Calculated properties

Compound  Space group  Method  Bulk modulus [GPa]
Fe3GaNb2  P63/mmc  r²SCAN  164
Cl4KNbO  C2  r2SCAN+rVV10  20